Formula & Case & Method & Remark & Result \\
\hline
α-quartz SiO$_2$(0001) with 9.7 geminal silanols per nm² after addition of 4.2 HCl per nm² & recoil ejection of HCl from the surface, centre-of-mass kick of 0.381 eV on HCl away from the surface along its normal, not covalently bonded, H lying 0.93 Å below the highest atom, 1.44 nm² cell, 0 K, single run & r2SCAN molecular dynamics & may be off, as the trajectory didn't conserve energy well & net rise of the HCl over the first 314.8 fs 3.51 Å; net rise of the HCl over the first 383.8 fs 4 Å \\
hydroxylated monoclinic HfO2(001), with 7.6 bridging OH per nm², then modified (added HCl: 7.6 per nm²) & recoil ejection of HCl from the surface, non-covalently held HCl with Cl on top, kicked as one body along the outward normal with 0.3624 eV, 1.06 nm² cell, 0 K, one trajectory & r2SCAN molecular dynamics & - & net rise of the HCl over the first 38.8 fs 0.51 Å; net rise of the HCl over the first 83.8 fs 1.01 Å; net rise of the HCl over the first 139.3 fs 1.5 Å \\